Within r2SCAN-L, a zinc-for-aluminum substitution (site 2 of 11) in orthorhombic Ti5Al11 [No. 25] (doped with 9.09% zinc) is found to have a density of states within about 0.4 eV of the Fermi level of 0.751 states/eV per atom.
The (010) surface of monoclinic La3Al4Ge2 [No. 12] (6.5 Å thick layer) was studied in DFT-r2SCAN, where its density of states within about 0.2 eV of the Fermi level equals 0.628 states/eV per atom.
orthorhombic Au4InPbSb2 [No. 69] was studied in DFT-PBEsol, where its density of states within about 0.4 eV of the Fermi level equals 0.432 states/eV per atom.
Within SevenNet-0 (machine-learned potential), orthorhombic CaAu5GaGe [No. 44] is found to have an energy of formation of -0.38 eV/atom.
A sulfur-for-iodine substitution (next to 2 Ca and 1 Sr) in a sheet of Sr2CaI6 (1 out of 18) was studied in DFT-HSE06, where its lattice constant a equals 4.769 Å, its lattice constant b equals 24.26 Å, its height between the outermost atoms equals 3.717 Å, its mean distance from the doped site to its 3 nearest neighbours equals 2.851 Å and its change in area per atom equals -0.357 %.
The (010) surface of TiW2NbO8 [Imm2] (6.9 Å film) was studied in MACE-MPA-0 (machine-learned potential), where its surface energy equals 0.69 J/m2.
trigonal MgZnO2 [No. 156] was studied in DFT-r2SCAN, where its lattice constant a equals 3.260 Å and its lattice constant c equals 15.42 Å.
Within DFT-r2SCAN, a 2D sheet of CaTlTeI (remark: doubtful) is found to have an ionization energy of 6.25 eV.
Within vdW-DF-C09, the neutral oxygen interstitial in orthorhombic CrMn2C [No. 63] (24-atom simulation cell) is found to have a density of states within about 0.4 eV of the Fermi level of 0.907 states/eV per atom.
Within r2SCAN+rVV10, the neutral sulfur self-interstitial in monoclinic Pt3S2Se2Te2 [No. 8] (supercell size: 36 atoms, reference: pure elements) (remark: doubtful: it includes the strain energy of another functional's geometry) is found to have a defect formation energy of 1.57 eV.
Within DFT-r2SCAN, the (100) surface of tetragonal Zr2InAl [No. 119] (6.2 Å thick layer) is found to have a mean distance to the nearest neighbour of 2.925 Å, a distance between the film's outermost nuclei of 4.319 Å and a shortest distance between two atoms of 2.869 Å.
Within DFT-HSE06, the (101) surface of tetragonal Nb5Te4 [No. 87] (10.3 Å thick layer) is found to have a work function of 4.12 eV.
Within HSE06+D3(BJ), a 2D sheet of monoclinic Bi3InSb2Te9 [No. 8] (1 layer thick) is found to have a calculated band gap of 1.04 eV.
Within DFT-HSE06, the (10-10) surface of trigonal La2Pd6Al [No. 164] (19.8 Å thick layer) is found to have a calculated band gap of 0.00 eV.
orthorhombic In4GaAlSb6 [No. 25] was studied in DFT-PBEsol (remark: doubtful), where its density of states within about 0.4 eV of the Fermi level equals 0.435 states/eV per atom.
Within DFT-r2SCAN, monoclinic Cu2CdSiSe2Te2 [No. 5] is found to have a lattice constant a of 8.383 Å, a lattice constant b of 11.35 Å and a lattice constant c of 5.951 Å.